First-principles data

## fcc Al Σ5(001) twist GB with O solute, interstitial solute, 1.25×10¹⁴ atoms/cm²
r²SCAN results
remark: the solute changed the boundary's structure
minimum O–Al separation: 1.88 angstrom
grain boundary expansion relative to the clean boundary, measured along the boundary normal: 0.04 angstrom